With r2SCAN, we obtain for WPt6Ag (space group No. 123) a mean W Bader volume of 12.3 Å³, a mean Pt Bader volume of 16.2 Å³ and a mean Ag Bader volume of 13.9 Å³.
With r2SCAN+rVV10, we obtain for SnBiSb2 (space group No. 123) a mean Sn Bader volume of 26.8 Å³, a mean Bi Bader volume of 29.2 Å³ and a mean Sb Bader volume of 32.2 Å³.
Calculations on Sc2CuIn3 (space group No. 25) with r2SCAN yield a mean Sc Bader volume of 13.4 Å³, a mean Cu Bader volume of 19.4 Å³ and a mean In Bader volume of 26.5 Å³.
With r2SCAN+rVV10, we obtain for SrLaAgSe3 (space group No. 63) a mean Ag Bader volume of 20.9 Å³, a mean Sr Bader volume of 20.1 Å³, a mean La Bader volume of 21.4 Å³ and a mean Se Bader volume of 33.6 Å³.
Calculations on Tl2SrP2O6 (space group No. 12) with r2SCAN yield a mean Tl Bader volume of 28.2 Å³, a mean Sr Bader volume of 16.8 Å³, a mean P Bader volume of 5.4 Å³ and a mean O Bader volume of 16.5 Å³.
With r2SCAN+U, we obtain for ZnMnTeO6 (space group No. 163) a mean Zn Bader volume of 9.2 Å³, a mean Mn Bader volume of 6.6 Å³, a mean Te Bader volume of 8.4 Å³ and a mean O Bader volume of 12.0 Å³.
With r2SCAN+U, we obtain for NaV3O7 (space group No. 5) a mean Na Bader volume of 8.4 Å³, a mean V Bader volume of 7.6 Å³ and a mean O Bader volume of 15.4 Å³.
Calculations on La3YSe4 (space group No. 65) with r2SCAN+rVV10 yield a mean La Bader volume of 23.4 Å³, a mean Y Bader volume of 16.5 Å³ and a mean Se Bader volume of 32.3 Å³.
With r2SCAN, we obtain for Ca6Mg5Al2Si11O36 (space group P1) a mean Ca Bader volume of 11.5 Å³, a mean Mg Bader volume of 4.5 Å³, a mean Al Bader volume of 3.4 Å³, a mean Si Bader volume of 2.8 Å³ and a mean O Bader volume of 14.6 Å³.
With r2SCAN, we obtain for Ta2ZnAl (space group Amm2) a mean Ta Bader volume of 17.8 Å³, a mean Zn Bader volume of 16.8 Å³ and a mean Al Bader volume of 12.5 Å³.
With r2SCAN, we obtain for Y12Co5Te (space group No. 71) a mean Y Bader volume of 21.0 Å³, a mean Co Bader volume of 28.6 Å³ and a mean Te Bader volume of 45.1 Å³.
With r2SCAN, we obtain for HoPtSi (space group Pnma) a mean Ho Bader volume of 15.0 Å³, a mean Pt Bader volume of 24.4 Å³ and a mean Si Bader volume of 15.5 Å³.
Calculations on CuIr2Te4 (space group Fd-3m) with r2SCAN yield a mean Cu Bader volume of 18.0 Å³, a mean Ir Bader volume of 19.9 Å³ and a mean Te Bader volume of 27.9 Å³.
Calculations on NbPdGe (space group No. 62) with r2SCAN yield a mean Nb Bader volume of 15.1 Å³, a mean Pd Bader volume of 17.0 Å³ and a mean Ge Bader volume of 15.5 Å³.
Calculations on MgCrPd14 (space group No. 123) with r2SCAN yield a mean Mg Bader volume of 5.2 Å³, a mean Cr Bader volume of 10.6 Å³ and a mean Pd Bader volume of 15.9 Å³.
Calculations on Cs2HgPuCl6 (space group Pmmn) with r2SCAN+rVV10 yield a mean Cs Bader volume of 39.3 Å³, a mean Hg Bader volume of 41.4 Å³, a mean Pu Bader volume of 17.8 Å³ and a mean Cl Bader volume of 33.2 Å³.
With r2SCAN, we obtain for AgSbSe2 (space group C2/c) a mean Ag Bader volume of 20.7 Å³, a mean Sb Bader volume of 23.5 Å³ and a mean Se Bader volume of 27.5 Å³.
Calculations on PtRh5Te8 (space group No. 216) with r2SCAN yield a mean Pt Bader volume of 27.2 Å³, a mean Rh Bader volume of 18.9 Å³ and a mean Te Bader volume of 26.5 Å³.
Calculations on La2Zr2O7 (space group Fd-3m) with r2SCAN yield a mean La Bader volume of 18.2 Å³, a mean Zr Bader volume of 10.2 Å³ and a mean O Bader volume of 14.5 Å³.
With r2SCAN, we obtain for Hf8FeCo2 (space group No. 12) a mean Hf Bader volume of 17.7 Å³, a mean Fe Bader volume of 23.2 Å³ and a mean Co Bader volume of 21.0 Å³.
With r2SCAN, we obtain for FeCo5In4 (space group No. 123) a mean Fe Bader volume of 11.8 Å³, a mean Co Bader volume of 13.4 Å³ and a mean In Bader volume of 16.1 Å³.
With r2SCAN, we obtain for Ag3Sc3ZrS8 (space group R-3m) a mean Ag Bader volume of 18.6 Å³, a mean Sc Bader volume of 10.1 Å³, a mean Zr Bader volume of 12.3 Å³ and a mean S Bader volume of 26.2 Å³.
With r2SCAN+rVV10, we obtain for C30H44N2O4 (space group No. 2) a mean C Bader volume of 8.9 Å³, a mean H Bader volume of 6.7 Å³, a mean O Bader volume of 13.5 Å³ and a mean N Bader volume of 17.0 Å³.
With r2SCAN+rVV10, we obtain for Na3YSb2Te6 (space group No. 12) a mean Na Bader volume of 10.2 Å³, a mean Y Bader volume of 16.6 Å³, a mean Sb Bader volume of 24.7 Å³ and a mean Te Bader volume of 46.3 Å³.